Calculations on the reaction ZrCp(NMe2)3 → C11H22N3Zr* + H* (by C-H scission; ZrCp(NMe2)3 = (cyclopentadienyl)tris(dimethylamido)zirconium) on bare W(110) (1.13 nm² cell, gas at 10 Pa) with transition-state theory on rev-vdW-DF2//r²SCAN+rVV10 (remark: this method missed its lab check on sticking probabilities; assumes that the H is carried off; crowded by its periodic images; the adsorbed molecule has a nearly broken bond) yield a log10 of the site-normalized net reaction rate in s⁻¹ at 150 °C, with competing channels neglected of 2.5, a log10 of the site-normalized net reaction rate in s⁻¹ at 250 °C, with competing channels neglected of 3.8, a log10 of the site-normalized net reaction rate in s⁻¹ at 350 °C, with competing channels neglected of 4.1 and a log10 of the site-normalized net reaction rate in s⁻¹ at 450 °C, with competing channels neglected of 4.1.
With dielectric-dependent range-separated hybrid r²SCAN, we obtain for an adsorbed Pd adatom on a free-standing pentagonal PdS2 sheet one layer thick (remark: such values missed their lab check) a charge-state transition level (+1/0) referenced to the VBM of 0.48 eV, a charge-state transition level (+1/0) under the CBM of 2.28 eV, an absolute (+1/0) transition level (vacuum level = 0) of -6.05 eV, a charge-state transition level (0/-1) referenced to the VBM of 2.40 eV, a charge-state transition level (0/-1) under the CBM of 0.36 eV and an absolute (0/-1) transition level (vacuum level = 0) of -4.13 eV.
With r²SCAN, we obtain for an O atom (bonded to 3 In and 1 Zn; 3.25 Å from the defect) at an O vacancy (charge 0; the missing O was bonded to 2 In and 2 Zn; nearest metals In at 1.7 Å, Zn at 2.3 Å, In at 2.5 Å, Zn at 2.6 Å and Zn at 3.1 Å) in amorphous In-Zn oxide (In:Zn = 1:3) (remark: not checked against measurements; a learned potential made the glass; it may ionize in a larger cell; includes a lasting rearrangement of the glass; with the core hole its sign may differ) an initial-state O 1s core-level binding energy shift relative to the O average in the defect-free film of -0.27 eV and an initial-state chemical shift of the O 1s XPS binding energy from the same atom's defect-free value of -0.13 eV.
With PBEsol, we obtain for YB12 (Fm-3m) (r2SCAN structure) a product of bulk resistivity and electron mean free path, ρ₀λ, for constant mean free path of 18.6 ×10⁻¹⁶ Ω m².
Calculations on the isolated neutral Be–Kr diatomic system (lowest electronic state found, relative to the separate atoms) with scalar-relativistic LDA (remark: not checked against measurements) yield a pair potential V(r) at r = 2.4 Å of 0.382 eV, a pair potential V(r) at r = 2.6 Å of 0.184 eV, a pair potential V(r) at r = 2.8 Å of 0.064 eV, a pair potential V(r) at r = 3 Å of -0.003 eV, a pair potential V(r) at r = 3.25 Å of -0.041 eV and a pair potential V(r) at r = 3.5 Å of -0.051 eV.
Calculations on CHF3 on amorphous Al2O3 (7.2 F per nm²) (coverage 0.90 per nm², intact) with r²SCAN+rVV10 (remark: not checked against measurements; one small patch, and a learned potential made the glass; the surface is metastable, as it has a lower form) yield an energy of adsorption, negative when adsorption is favorable of -0.76 eV.
With ωB97M-V//ωB97X-D3(BJ), we obtain for gaseous CuH(dmap) (name: (1-dimethylamino-2-propoxo)hydridocopper) (remark: not checked against measurements; the double hybrid and the other functionals disagree) an electron affinity (vertical) of 1.15 eV and a VDE of the anion of 2.30 eV.
Calculations on strontium-doped HfO2 in the polar Pca2_1 phase, Sr on 3.12% of cation sites with compensating V_O on 1.56% of O sites ((001) film at -1% biaxial strain, one quasi-random Hf31SrO63 cell, single domain, axis 1 the long one and 3 along the polarization as counted from fluorite) with r²SCAN (remark: not checked against measurements) yield a piezoelectric modulus d33,f of a laterally clamped film along the surface normal of -2.40 pm/V.
Calculations on a dangling-bond center P2O≡In• near the interface between Al2O3 and an In-terminated InP(001) substrate (0.4 Å into the InP from interface 2, the lower cation-terminated (001) face of InP against Al2O3, total charge 0, reaction: among the atoms of In• + HF, a step that breaks In-O, In-O, Al-O and O-H and forms In-O, In-O, In-O and O-H) with r²SCAN (remark: one path at one site in one model; not checked against measurements) yield a reaction energy ΔE_r with non-interacting reactants and non-interacting products of 0.72 eV.
Calculations on gaseous Sb(CF3) (name: (trifluoromethyl)antimony) with binary-encounter-Bethe (BEB) theory on Hartree-Fock orbitals with an ωB97M-V threshold (remark: not checked against measurements) yield a total electron-impact ionization cross section Q_ion(70 eV) of 8.18 Å², a total electron-impact ionization cross section Q_ion(100 eV) of 8.21 Å², a total electron-impact ionization cross section Q_ion(200 eV) of 6.93 Å², a total electron-impact ionization cross section Q_ion(500 eV) of 4.33 Å² and a total electron-impact ionization cross section Q_ion(1000 eV) of 2.70 Å².
Calculations on gaseous MeCpH (name: 1-methylcyclopentadiene) with ωB97X-D3(BJ) yield a net charge on the CH3 group from Hirshfeld population analysis of 0.03 e, a Hirshfeld net atomic charge of the C with no bonded H neighbors of -0.02 e, a lowest net charge of one CH group from Hirshfeld population analysis of -0.03 e, a max. signed Hirshfeld charge on one CH group of -0.02 e and a net charge on the CH2 group from Hirshfeld population analysis of 0.05 e.
Calculations on Na_In in zinc blende indium(III) arsenide (in the growth that favours it most, with chemical potentials relative to the elements of -0.94 eV for Na and -0.65 eV for In) with r²SCAN+rVV10 with HSE06 band edges (remark: not checked against measurements) yield a formation energy (charge 0, Fermi level at VBM) of 2.44 eV, a formation energy (charge -1, Fermi level at VBM) of 2.57 eV and a defect formation energy E^f for a mid-gap Fermi level of 2.36 eV.
Calculations on F at a vacancy trap site in titanium (Ti) (P6_3/mmc) (F next to 5 Ti, including the vacancy's formation, F taken from HF with release of H2) with r²SCAN (remark: not checked against measurements) yield a dissolution energy neglecting zero-point vibrations of 0.55 eV and a solution energy E_sol including zero-point energy of 0.49 eV.
Calculations on an In atom (bonded to 5 O at 2.08 to 2.20 Å) in non-crystalline In–Ga–Zn oxide with [In]:[Ga]:[Zn] = 2:3:1 (defect-free, quenched sample 1) with LAK on r²SCAN geometries (remark: such values missed their lab check, which had only other elements; a learned potential made the glass) yield a ¹¹⁵In NMR quadrupolar coupling parameter C_Q of 154 MHz.
Calculations on Pca2_1 ZrO2:Si with 6.25% Si on the cation sublattice and 3.12% uncompensated O vacancies on the O sublattice (stress-free, one quasi-random Zr30Si2O62 cell, uniform polarization reversal with oxygen crossing the cation planes, through Pbcm) with r²SCAN+rVV10 yield a mean anion travel with respect to the cation sublattice of 0.784 Å and a path-averaged Z* per anion of -2.08 e.
Calculations on Mn_i in zinc blende SiGe (an ordered alloy, net spin 5 μB at charge +2 and 4 μB at charge +1) with HSE06 (remark: such values missed their lab check) yield an energy released on relaxing charge state +2 from the equilibrium geometry of charge state +1 to its own of 0.09 eV, a S (q = +2, from the q = +1 geometry) of 4.7, an effective harmonic phonon energy of the q = +2 potential energy curve in the +2/+1 configuration coordinate diagram of 20 meV, an energy released on relaxing charge state +1 from the equilibrium geometry of charge state +2 to its own of 0.09 eV, a S (q = +1, from the q = +2 geometry) of 4.2 and an effective harmonic phonon energy of the q = +1 potential energy curve in the +2/+1 configuration coordinate diagram of 21 meV.
Calculations on the etch step (*Ge)2(*SiH)SiF + HF(g) + H2O(g) → (*Ge)2SiF2 + *SiH2 + H2O(g) (HF breaking the Si-Si dimer bond, with H2O as the proton's relay; Ge in place of two of the site's Si neighbours) on Si(100)-(2×1), with one H on each dimer atom (1.18 nm² cell) with RPBE//r²SCAN+rVV10 (remark: not checked against measurements) yield a joint adsorption energy of both molecules prior to reaction, with negative values for bound states of -0.30 eV, a ΔE_r from isolated reactants to desorbed products of -0.97 eV, a final-state energy before desorption, relative to the separated reactants of -0.90 eV and a product desorption energy of -0.07 eV.
With LDA, we obtain for wurtzite-structure GaN containing 16.7 at.% zinc and 16.7 at.% hafnium relative to total cations ((0001) film at 0% biaxial strain, one quasi-random Ga32Zn8Hf8N48 cell) (remark: not checked against measurements) a basal-plane static dielectric constant at fixed strain of 11.03 and a low-frequency dielectric constant for E ∥ c, clamped cell of 13.89.
Calculations on As on Si's site next to B on Si's site in α-quartz SiO2 (P3221) (charge -1, spin 1/2, about C1 symmetry, nucleus: Si with 4 O at 1.60 to 1.63 Å, 3.19 Å from the atom with the most spin) with r²SCAN on HSE06 geometries (remark: this charge is never the stable one) yield a spin density integrated over the atom's Voronoi cell of 0.007 electrons.
Calculations on an In atom (bonded to 6 O; to 5 O without the defect; 3.82 Å from the defect) at interstitial H (charge -1; as H on metal; nearest metals Zn at 1.5 Å, In at 2.0 Å, In at 3.3 Å, Zn at 3.6 Å and In at 3.7 Å) in non-crystalline In–Ga–Zn oxide with [In]:[Ga]:[Zn] = 1:1:2 with r²SCAN (remark: not checked against measurements; a learned potential made the glass; usually not the lowest form at this charge; includes a lasting rearrangement of the glass; without the cell's charged background, about 0.2 eV higher per unit of positive charge; with the core hole its sign may differ) yield an initial-state In 1s core-level binding energy shift relative to the In average in the defect-free film of 0.22 eV and an initial-state chemical shift of the In 1s XPS binding energy from the same atom's defect-free value of 0.13 eV.
With r²SCAN on r²SCAN+rVV10 geometries, we obtain for a surface Ru atom (bonded to 9 Ru, and to Cl of the adsorbate; level with the adsorbate-free surface's top heavy atom; one of 2 alike) beside intact adsorbed Si(nPr)Cl3 on clean (0001) surface of ruthenium (coverage 0.99 per nm²) (remark: at best metastable, as a reacted form is lower) a ground-state Bader charge of Ru of 0.01 e and a Bader charge of Ru with the core hole (hole charge included) of -0.25 e.
With rev-vdW-DF2, we obtain for SiH2CH3* → SiHCH3* + H* on the Si-terminated tetragonal WSi2(112) surface (remark: this method missed its lab check; the saddle has no imaginary mode on a rigid slab) an activation energy from the adsorbed reactant of 0.22 eV.
Calculations on C-doped polar orthorhombic HfO2 (Pca2₁) with C on 3.12% of cation sites (stress-free, one quasi-random Hf31CO64 cell, uniform polarization reversal with the polar and spacer layers swapping roles) with PBEsol (remark: not checked against measurements) yield a switching barrier E_b of 101.6 meV per formula unit, an end-point energy difference of the switching path (final minus initial) at fixed dopant arrangement of 59.3 meV per formula unit and a P_sp (half the switching charge along c) of 48.1 μC/cm².
With HSE06, we obtain for IrYSi3 (I4mm) (r2SCAN structure) an areal ballistic conductance for transport normal to the (001) plane of 0.359 ×10¹⁵ S/m², an areal ballistic conductance for transport normal to the (100) plane of 0.335 ×10¹⁵ S/m², an areal ballistic conductance for transport normal to the (110) plane of 0.339 ×10¹⁵ S/m², an areal ballistic conductance for transport normal to the (101) plane of 0.355 ×10¹⁵ S/m² and an areal ballistic conductance for transport normal to the (111) plane of 0.341 ×10¹⁵ S/m².